{"formula": "SeS", "sg": "C2", "xc": "vdW-DF-cx", "remark": "doubtful: the cell and its end members may not have kept one structure", "ΔE_mix vs. P3121 Se and P3121 S [meV atom⁻¹]": 44.02}
{"formula": "SeS2", "sg": "C2", "xc": "optB88-vdW", "ΔE_mix vs. P3121 Se and P3121 S [meV atom⁻¹]": 22.11}
{"formula": "Se2S", "sg": "C2", "xc": "SCAN", "remark": "doubtful: it includes the strain energy of another functional's geometry", "ΔE_mix vs. P3121 Se and P3121 S [meV atom⁻¹]": 13.16}